Computed values

Task: estimate the MACE-MPA-0 (machine-learned potential) result for As₂BNi₆ [P-62m] (remark: without LO-TO splitting).
Answer: top zone-centre optical mode 437 1/cm

Task: estimate the PET-OMAD-S (machine-learned potential) result for B2 RuZr [Pm-3m] (remark: without LO-TO splitting).
Answer: top zone-centre optical mode 181 1/cm